DFT results

Calculations on Ba₂BiO₄ (space group I4/mmm, No. 139) with r2SCAN yield an optical dielectric constant (real part, 633 nm) of 3.1 and an imaginary part of the dielectric function at 633 nm of 0.10. With r2SCAN, we obtain for Th (space group Fm-3m) an optical dielectric constant (real part, 633 nm) of -19 and an imaginary part of the dielectric function at 633 nm of 35. With r2SCAN, we obtain for CaCuSn₂ (space group Cmcm, No. 63) an optical dielectric constant (real part, 633 nm) of 0.25 and an imaginary part of the dielectric function at 633 nm of 20. With r2SCAN, we obtain for ZrZn₂Ga (space group P4/mmm, No. 123) an optical dielectric constant (real part, 633 nm) of 7.9 and an imaginary part of the dielectric function at 633 nm of 13. Calculations on YV₆Sn₂Ge₄ (space group P6/mmm, No. 191) with r2SCAN yield an optical dielectric constant (real part, 633 nm) of 0.62 and an imaginary part of the dielectric function at 633 nm of 20. With r2SCAN, we obtain for Sr₃Rh₃Cu₈ (space group Immm, No. 71) an optical dielectric constant (real part, 633 nm) of -3.4 and an imaginary part of the dielectric function at 633 nm of 17. With r2SCAN, we obtain for Pt₆Zn₂B (space group Fm3̄m, No. 225) an optical dielectric constant (real part, 633 nm) of -15 and an imaginary part of the dielectric function at 633 nm of 36. Calculations on Zr₂CoRu (space group P4/mmm, No. 123) with r2SCAN yield an optical dielectric constant (real part, 633 nm) of 9.8 and an imaginary part of the dielectric function at 633 nm of 20. With r2SCAN+rVV10, we obtain for Pb₄HgSe₅ (space group I4/mmm, No. 139) an optical dielectric constant (real part, 633 nm) of 19 and an imaginary part of the dielectric function at 633 nm of 20. With r2SCAN, we obtain for Zr3Al (space group P63/mmc) an optical dielectric constant (real part, 633 nm) of 2.1 and an imaginary part of the dielectric function at 633 nm of 24. With r2SCAN+rVV10, we obtain for KAgSbSe₃ (space group P2₁/m, No. 11) an optical dielectric constant (real part, 633 nm) of 7.4 and an imaginary part of the dielectric function at 633 nm of 1.6. Calculations on HfFePt₂ (space group P4/mmm, No. 123) with r2SCAN yield an optical dielectric constant (real part, 633 nm) of 10 and an imaginary part of the dielectric function at 633 nm of 31. With r2SCAN+rVV10, we obtain for IrPtBi₄ (space group P2/m, No. 10) an optical dielectric constant (real part, 633 nm) of -6.1 and an imaginary part of the dielectric function at 633 nm of 21. With r2SCAN, we obtain for Hf₂ZrSn (space group Cmcm, No. 63) an optical dielectric constant (real part, 633 nm) of 2.3 and an imaginary part of the dielectric function at 633 nm of 21. With r2SCAN+rVV10, we obtain for Ba₃Cd₂As₄ (space group C2/m, No. 12) an optical dielectric constant (real part, 633 nm) of 16 and an imaginary part of the dielectric function at 633 nm of 4.3. With r2SCAN, we obtain for ScRhSb (space group Pnma) an optical dielectric constant (real part, 633 nm) of 7.2 and an imaginary part of the dielectric function at 633 nm of 14.